Simulation summary

Task: estimate the PBEsol on r2SCAN+rVV10 geometries result for a free-standing (111) film of 4 cation layers cut from polar orthorhombic (Pca21) ZrO2 (polar axis c, with 1 × (OH⁻ added on the positive face and H⁺ added on the negative face) per 46 Å² cell) (remark: not checked against measurements; sensitive to the arrangement of H).
Answer: vacuum level on the side the polarization points toward minus that on the opposite side 0.32 eV

Q: What does DFT-r2SCAN give for an O atom (bonded to 4 In; 2.32 Å from the defect) at interstitial H (charge +1; as a hydroxyl; nearest metals Zn at 2.3 Å, Zn at 2.5 Å, In at 2.5 Å, In at 2.7 Å and In at 2.9 Å) in amorphous In-Ga-Zn-O (In:Ga:Zn = 5:1:6) (remark: not checked against measurements; a learned potential made the glass; without the cell's charged background, about 0.2 eV higher per unit of positive charge; with the core hole its sign may differ)?
A: The ΔE_B(O 1s, initial state) with respect to the pristine-film O average is 0.14 eV and the O 1s binding energy shift in the initial-state approximation, relative to the same atom without the defect is 0.06 eV.